crystal & system & theory & remark & result \\
\hline
Ru(101̄1) with subsurface interstitial N & 1.5 N/nm², most stable site at a depth of 2.15–4.3 Å & rev-vdW-DF2 & - & height of N above the clean surface's top atoms -3.10 Å; distance from N to the nearest Ru 2.01 Å; Bader charge of N -1.04 e \\
atomic N on the Si-terminated C49-TiSi2(021) surface & axes a < c < b, 1.2 N atoms/nm², most stable site & rev-vdW-DF2 & the real surface would probably be partly covered by its own adatoms & height of N above the clean surface's top atoms 0.22 Å; distance from N to the nearest Si 1.76 Å; distance from N to the nearest Ti 2.11 Å; Bader charge of N -2.02 e \\